Computed values

compound & space group & functional & result \\
\hline
orthorhombic AlGa$_{6}$Mg$_{2}$ & Amm2 & r2SCAN meta-GGA & average Bader volume per Mg atom 6.7 Å^3; average Bader volume per Ga atom 22.2 Å^3; average Bader volume per Al atom 17.3 Å^3 \\
Na2ZnCoF6 & P21/c & HSE06 hybrid DFT & magnitude of the largest Co magnetic moment within atomic spheres 2.65 Bohr magnetons \\